Q: What does r2SCAN+rVV10 give for the (0001) surface of PtTe in R-3m?
A: The work function Φ is 4.8 eV.

Task: estimate the the study of doping limits (r2SCAN, against HSE06's band edges) result for R-Nb2O5 in C2/m.
Answer: E_pin(p-type) − E_VBM 1.64 eV

Task: estimate the DFT (r2SCAN) result for La2Ni2Ge in Immm, No. 71.
Answer: average energy of a set of vacancies 1.12 eV

Q: What does DFT (r2SCAN) give for Ni2Pd in I4/mmm?
A: The elongation of the Wulff shape is 1, the flatness of the Wulff polyhedron is 1.04, the Wulff-averaged surface energy is 1.819 J/m², the formation energy at a particle size of 5 nm is 0.214 eV atom⁻¹ and the sphericity Ψ of the equilibrium particle shape is 0.93.